{"compound": "m-ZrO2", "system": "O_i-O_i pair, charge +1, at a 3-fold site of O, C1 symmetry, local vibrational mode: the 2nd highest of 2, mainly a stretch of O-O", "method": "HSE06 at r2SCAN's lattice", "remark": "its lab check passed, but had no case like this", "harmonic vibrational frequency [cm^-1]": 1003}
{"compound": "non-crystalline Ga-Zn oxide of metal composition Ga:Zn = 1:1", "system": "O atom (of a hydroxyl; neighbours Ga at 1.86 Å (which has 4 O), Zn at 1.97 Å (4 O); H at 0.986 Å; 0.99 Å from the defect) at interstitial H (charge +1; as a hydroxyl; nearest metals Ga at 2.4 Å, Zn at 2.4 Å, Ga at 2.7 Å, Ga at 2.7 Å and Zn at 2.9 Å)", "method": "LAK on r2SCAN geometries", "remark": "such values missed their lab check; a learned potential made the glass; includes a lasting rearrangement of the glass", "NQCC C_Q for ¹⁷O [MHz]": 7.02, "η_Q": 0.63}
{"compound": "α-cristobalite SiO2(101) surface with 4.9 single silanol groups per nm²", "system": "band of the Si-O stretch of OH bonded to Si (mixed with the motion of the slab's own bonds; bend of OH bonded to Si; 7 modes per cell) at the reacting site before the step Hf-O-H* + ZrCl4 → Hf-O-ZrCl3* + HCl (earlier: HfCl4 binds at O-H and loses Cl as HCl, then H2O replaces the grafted group's Cl with OH, releasing HCl (three times)), supercell cross-section 1.6 nm²", "method": "r2SCAN+rVV10", "remark": "such values missed their lab check in r2SCAN+rVV10", "harmonic wavenumber of the lowest mode in the band [cm^-1]": 891, "harmonic vibrational frequency of the band's highest mode [cm^-1]": 981}
{"compound": "Au", "system": "S_Au center", "method": "r²SCAN", "remark": "the same calculation in PBEsol missed its lab check", "principal value of the isotropic elastic dipole tensor, P (positive = expansive) [eV]": 2.9}
{"compound": "Ga2O3 with an amorphous structure", "system": "O atom (neighbours Ga at 1.84 Å (which has 4 O), Ga at 1.92 Å (4 O), Ga at 1.95 Å (4 O)), quenched structure 7 without defects, reorganized into a lower-energy form, spectrum broadened by 1 eV, energy scale aligned using the measured ZnO peak", "method": "r2SCAN with a full core hole", "remark": "such values missed their lab check; a learned potential made the glass", "X-ray absorption onset E_onset at the O K edge (0.25 Mb criterion) [eV]": 533.13, "normalized first moment of the O K-edge XAS spectrum over 528–548 eV [eV]": 538.86, "location of the 1st of 2 maxima in the O K-edge absorption cross-section [eV]": 534.4, "energy of the 2nd of 2 maxima in the oxygen K-edge X-ray absorption spectrum [eV]": 542.3}
{"compound": "non-crystalline In-Ga oxide of metal composition In:Ga = 1:5", "system": "Ga atom (bonded to 4 O; 3.16 Å from the defect) (the higher in coupling of 2 such) at an O vacancy with two H 4.2 and 7.2 Å away (charge +2; as one H on metal and a hydroxyl; the missing O was bonded to 3 Ga; the metals nearest to the vacant site are Ga at 1.9 Å, Ga at 2.2 Å, Ga at 2.3 Å, Ga at 3.0 Å and Ga at 3.0 Å)", "method": "HSE06 on r2SCAN geometries", "remark": "such values missed their lab check; a learned potential made the glass", "⁷¹Ga quadrupolar coupling constant C_Q [MHz]": 18.3}
{"compound": "polar orthorhombic (Pca21) HfO2 with Sn on 6.25% of the cation sites", "system": "film orientation (111), biaxial strain -2%, one Hf30Sn2O64 SQS, switching path: uniform, polar ↔ spacer layer swap", "method": "r²SCAN", "remark": "the same calculation in r2SCAN+rVV10 missed its lab check; another path to the same state is lower; real films switch at far lower fields", "intrinsic coercive field from max. dE/dP along the path, forward switching [MV/cm]": 11.1, "intrinsic coercive field from max. dE/dP along the path, backward switching [MV/cm]": 11.1}
{"compound": "Mn_2 on bare Si(100)-p(2×2) with tilted (buckled) dimers", "system": "lowest-energy flat-lying configuration", "method": "r2SCAN+rVV10", "min. d(Mn–Mn), intracluster [Å]": 2.85, "nearest-neighbor distance to a surface Si atom [Å]": 2.42, "Bader charge transfer from the cluster to the support (positive when the cluster loses electrons) [e]": 1.04, "net spin magnetisation of the cluster by Hirshfeld partitioning [μB]": 0.0, "binding energy of the cluster to the surface, relative to the free cluster in the same frozen geometry (positive if bound) [eV]": 5.74}